Calculated properties

At the r2SCAN level, YPt2CuSi2 [P-3m1] shows a formation energy of -0.9 eV per atom.

At the HSE06 level, ZrTi4S8 [R-3m] shows a computed band gap of 0.0 eV.

At the r2SCAN+rVV10 level, MnSnTe2 [R-3m] shows a band centre from the Fermi level (filled shells, Te 5s) of -12.12 eV, an electrons per atom (filled shells, Te 5p) of 4.6 and a band centre from the Fermi level (filled shells, Te 5p) of -3.61 eV.

At the r2SCAN level, LaMn3Si2 [C2/m] shows a resistivity times mean free path along worst axis of 44.9 ×10⁻¹⁶ Ω m².